DFT results

Calculations on Hf7SiO16 (space group P1) with DFT (r2SCAN) yield an elastic shear modulus of 73 GPa and a Young's modulus of elasticity of 191 GPa. Calculations on ScZrMn3Co (space group Cm) with DFT (r2SCAN) yield an elastic shear modulus of 70 GPa and a Young's modulus of elasticity of 167 GPa. With DFT (r2SCAN), we obtain for Sb2O3F4 (space group C2/c) an elastic shear modulus of 34 GPa and a Young's modulus of elasticity of 78 GPa. With DFT (r2SCAN), we obtain for CaFeNiP2 (space group I-4m2) an elastic shear modulus of 62 GPa and a Young's modulus of elasticity of 144 GPa. With r²SCAN+U+rVV10, we obtain for CoMoTeO6 (space group P21212) an elastic shear modulus of 36 GPa and a Young's modulus of elasticity of 92 GPa. With DFT (r2SCAN), we obtain for Zr3VB8 (space group P6/mmm) an elastic shear modulus of 238 GPa and a Young's modulus of elasticity of 543 GPa. Calculations on LiYZr2N4 (space group R-3m) with r²SCAN+rVV10 yield an elastic shear modulus of 88 GPa and a Young's modulus of elasticity of 219 GPa. Calculations on TbFe2SiC (space group Cmcm) with DFT (r2SCAN) yield an elastic shear modulus of 84 GPa and a Young's modulus of elasticity of 211 GPa. Calculations on CuMn2AlTe4 (space group I-42m) with DFT (r2SCAN) yield an elastic shear modulus of 18 GPa and a Young's modulus of elasticity of 48 GPa. Calculations on AgHg2InTe4 (space group I-42m) with r²SCAN+rVV10 yield an elastic shear modulus of 13 GPa and a Young's modulus of elasticity of 36 GPa. Calculations on Co5Ni2 (space group C2/m) with DFT (r2SCAN) yield an elastic shear modulus of 95 GPa and a Young's modulus of elasticity of 250 GPa. Calculations on LiFeV2O7 (space group Cc) with r²SCAN+U yield an elastic shear modulus of 31 GPa and a Young's modulus of elasticity of 75 GPa. Calculations on chalcopyrite ZnGeSb2 with r²SCAN+D4 yield an elastic shear modulus of 32 GPa and a Young's modulus of elasticity of 81 GPa. Calculations on Dy2MgS4 (space group Pbam) with DFT (r2SCAN) yield an elastic shear modulus of 38 GPa and a Young's modulus of elasticity of 98 GPa. Calculations on MoCo (space group P21/m) with DFT (PBEsol) yield an elastic shear modulus of 106 GPa and a Young's modulus of elasticity of 281 GPa. Calculations on MgTi5Cr6Ge6 (space group Amm2) with DFT (r2SCAN) yield an elastic shear modulus of 76 GPa and a Young's modulus of elasticity of 185 GPa.